## monoclinic HfO2 in P21/c, Al on Hf's site next to Si on Hf's site, charge -1, C1 symmetry, local vibrational mode: the 3rd highest of 3
DFT-r2SCAN results
remark: may lie within the host's longitudinal optical band
KE(defect Si)/KE(mode): 0.24
fractional contribution to the kinetic energy of the mode from one oxygen atom located 1.65 Å from the defect silicon: 0.23
fractional contribution to the mode's kinetic energy from the larger contributor of 2 oxygen atoms 1.66 Å from the defect's silicon: 0.21
mode kinetic energy fraction on O at 1.66 Å from the defect Si atom (lower value of 2 such neighbors): 0.20
fractional contribution to the kinetic energy of the mode from one oxygen atom located 1.67 Å from the defect silicon: 0.03

## diamond cubic Si in Fd-3m, Pd on Si's site next to interstitial H, charge 0, C1 symmetry, local vibrational mode: the highest of 2, mainly a stretch of Pd-H
DFT-r2SCAN results
KE(defect H)/KE(mode): 0.99
angle between ⟨111⟩ and the displacement of the defect H atom: 18 degrees

## β-Si3N4 in P63/m, Mg on Si's site next to interstitial H, charge 0, Cs symmetry, local vibrational mode: the highest of 3 found about its light atoms, mainly a stretch of N-H
DFT-r2SCAN results
KE(defect H)/KE(mode): 0.94
fractional contribution to the kinetic energy of the mode from one nitrogen atom located 1.03 Å from the defect hydrogen: 0.06
vibration angle of the defect's H atom with respect to the c-axis: 90 degrees

## alpha-quartz SiO2 in P3221, #154, F–H complex (F_O–H_i), charge 0, C1 symmetry, local vibrational mode: the highest of 4, mainly a stretch of Si-H
DFT-r2SCAN results
KE(defect H)/KE(mode): 0.97
fraction of the mode's kinetic energy on a Si atom 1.44 Å from the defect's H atom: 0.03
vibration angle of the defect's H atom with respect to the c-axis: 63 degrees

## 4H-SiC, Si self-interstitial (Si_i), 4H polytype, charge -2, C1 symmetry, local vibrational mode: the 3rd highest of 4 found about its light atoms, in a phonon gap
DFT-r2SCAN results
remark: further local modes may be missing
fraction of the mode's kinetic energy on a C atom 1.82 Å from the defect's Si atom: 0.26
fraction of the mode's kinetic energy on a C atom 1.89 Å from the defect's Si atom: 0.12
KE(defect Si)/KE(mode): 0.11
squared amplitude of the normalized mass-weighted eigenvector on a nearby C atom (larger value of 2 such atoms): 0.11
proportion of the vibrational mode's kinetic energy localised on one silicon atom 2.03 Å from the defect's silicon: 0.07
proportion of the vibrational mode's kinetic energy localised on one silicon atom 2.36 Å from the defect's silicon: 0.04

## α-GaN, N self-interstitial (N_i), charge 0, Cs symmetry, local vibrational mode: the 4th highest of 4, in a phonon gap
DFT-r2SCAN results
KE(defect N)/KE(mode): 0.32
fractional contribution to the mode kinetic energy from a Ga atom in the neighbourhood of the defect: 0.13
fraction of the mode's kinetic energy on a Ga atom 1.90 Å from the defect's N atom: 0.07
fraction of the mode's kinetic energy on a Ga atom 1.89 Å from the defect's N atom: 0.05
fractional contribution to the kinetic energy of the mode from one nitrogen atom located 1.35 Å from the defect nitrogen: 0.04
vibration angle of the defect's N atom with respect to the c-axis: 24 degrees

## rock-salt MgO, H interstitial defect (H_i), charge +1, C3v symmetry, local vibrational mode: the highest of 2, mainly a stretch of O-H
DFT-r2SCAN results
KE(defect H)/KE(mode): 0.94
fractional contribution to the kinetic energy of the mode from one oxygen atom located 0.97 Å from the defect hydrogen: 0.06
angle between ⟨111⟩ and the displacement of the defect H atom: 0 degrees

## ZnGaInO4 in P2/m, #10, N–Si complex (NO–SiGa), Ga and Zn ordered in rows, charge +1, C1 symmetry, local vibrational mode: the 4th highest of 4
DFT-r2SCAN results
fractional contribution to the kinetic energy of the mode from one oxygen atom located 1.69 Å from the defect silicon: 0.37
KE(defect Si)/KE(mode): 0.24
KE(defect N)/KE(mode): 0.16
fractional contribution to the kinetic energy of the mode from one oxygen atom located 1.67 Å from the defect silicon: 0.10
fractional contribution to the kinetic energy of the mode from one oxygen atom located 1.64 Å from the defect silicon: 0.04

## wurtzite ZnO in P63mc, Cu on Zn's site next to interstitial H, charge +1, Cs symmetry, local vibrational mode: the 3rd highest of 4, a bend or wag of H across its bond to O
DFT-r2SCAN results
KE(defect H)/KE(mode): 0.84
fractional contribution to the kinetic energy of the mode from one oxygen atom located 0.97 Å from the defect hydrogen: 0.10
vibration angle of the defect's H atom with respect to the c-axis: 27 degrees

## anatase (TiO2), F–H complex (F_O–H_i), charge +2, C1 but nearly Cs symmetry, local vibrational mode: the 2nd highest of 2, a bend or wag of H across its bond to O
DFT-r2SCAN results
remark: the defect's name may not fit its relaxed structure
KE(defect H)/KE(mode): 0.82
fractional contribution to the kinetic energy of the mode from one oxygen atom located 0.98 Å from the defect hydrogen: 0.05
vibration angle of the defect's H atom with respect to the c-axis: 87 degrees

## ZB GaAs, B–H complex (B_Ga–H_i), charge 0, C3v symmetry, local vibrational mode: the 3rd highest of 4, 2-fold degenerate
DFT-r2SCAN results
remark: less sure, as it changed much in a smaller cell
KE(defect B)/KE(mode): 0.85
KE(defect H)/KE(mode): 0.06
kinetic energy distribution (KED) fraction for the most strongly contributing of 3 As atoms located 2.13 Å from the defect B: 0.03
KE(As)/KE(mode) for As at 2.13 Å from defect B (2nd highest ratio of 3 such atoms): 0.03
fractional contribution to the mode's kinetic energy from the 3rd largest contributor of 3 arsenic atoms 2.13 Å from the defect's boron: 0.03

## monoclinic ZrO2 in P21/c, #14, Si–Ti complex (SiZr–TiZr), charge 0, C1 symmetry, local vibrational mode: the 2nd highest of 3, mainly a stretch of O-Si
DFT-r2SCAN results
remark: the structure may be metastable in r2SCAN
fractional contribution to the mode's kinetic energy from the larger contributor of 2 oxygen atoms 1.66 Å from the defect's silicon: 0.48
KE(defect Si)/KE(mode): 0.19
fractional contribution to the kinetic energy of the mode from one oxygen atom located 1.64 Å from the defect silicon: 0.14
mode kinetic energy fraction on O at 1.66 Å from the defect Si atom (lower value of 2 such neighbors): 0.14

## β-Ga2O3 in C2/m, interstitial C, charge +4, Cs symmetry, local vibrational mode: the 2nd highest of 4 found about its light atoms
DFT-r2SCAN results
remark: further local modes may be missing
KE(defect C)/KE(mode): 0.72
fractional contribution to the kinetic energy of the mode from one oxygen atom located 1.30 Å from the defect carbon: 0.14
fractional contribution to the kinetic energy of the mode from one oxygen atom located 1.29 Å from the defect carbon: 0.13

## HfZrO4 in Pc, Si on Hf's site next to interstitial H, polar orthorhombic phase, Hf and Zr in alternate (001) planes, charge -1, C1 symmetry, local vibrational mode: the 6th highest of 6, mainly a stretch of O-Si
DFT-r2SCAN results
fractional contribution to the mode's kinetic energy from the larger contributor of 2 oxygen atoms 1.66 Å from the defect's silicon: 0.48
KE(defect Si)/KE(mode): 0.32
KE(defect H)/KE(mode): 0.04
mode kinetic energy fraction on O at 1.66 Å from the defect Si atom (lower value of 2 such neighbors): 0.03